Crystal & Space group & Case & Functional & Remark & Maximum zone-center phonon frequency (no LO-TO splitting) [cm^-1] \\
\hline
rhombohedral GdScO$_2$ & R-3m & - & MACE-MPA-0 (machine-learned potential) & without LO-TO splitting & 547 \\
tetragonal TiTa$_2$Mn & P4/mmm & - & HISS+SOC & without LO-TO splitting & 298 \\
ZrTi3N2 & Imma & - & r²SCAN & without LO-TO splitting & 626 \\
CsCdTlF4 & I4mm & - & GGA-PBEsol & doubtful: two programs disagree under PBEsol; without LO-TO splitting & 395 \\
B1 scandium monoselenide & - & under biaxial strain of -2% in the (001) plane & HSE & without LO-TO splitting & 280 \\
tetragonal Ba$_3$Ti$_2$S$_7$ & I4/mmm & under 2 GPa pressure & r²SCAN & without LO-TO splitting & 340 \\
rhombohedral TiTe$_2$ (titanium ditelluride) & R-3m & - & optB86b-vdW & without LO-TO splitting & 261 \\
B19 TiPt & Pmma & - & r²SCAN & without LO-TO splitting & 257 \\
monoclinic TiClBr$_3$ & Cc & - & rVV10 & without LO-TO splitting & 404 \\
Sr2SnPbSi & Pm & on the lattice of Sr2SnSiGe & r²SCAN & without LO-TO splitting & 329 \\
rhombohedral BaMg$_2$P$_2$O$_8$ & R-3 & - & PET-OMat-S+D3(BJ) (machine-learned potential) & without LO-TO splitting & 1131 \\
cubic TaAl$_3$ (tantalum trialuminide) & Pm-3m & - & GGA-PBEsol & without LO-TO splitting & 337 \\
anti-B-sesquioxide-type magnesium nitride & C2/m & - & PET-MAD-S 1.6 (machine-learned potential) & without LO-TO splitting & 702 \\
Be2Br3I & Cm & on the lattice of Be2Cl3I & r2SCAN+D3(BJ) & without LO-TO splitting & 596 \\
tetragonal NaCdAsO$_4$ & I-4 & constrained to the NaZnAsO$_4$ lattice & r2SCAN+D4 & without LO-TO splitting & 820 \\
trigonal GaSnO$_3$ & P-31m & - & GGA-PBEsol & without LO-TO splitting & 652 \\